First-principles data

Compound & Space group & Method & Remark & Alloy formation enthalpy from the I4/mcm parent compounds SrRuO$_{3}$ and SrTiO$_{3}$ [meV per atom] \\
\hline
RuTiSr$_{2}$O$_{6}$ & #87 & MACE-MPA-0 (machine-learned potential) & doubtful: the cell and its end members may not have kept one structure & -11.45 \\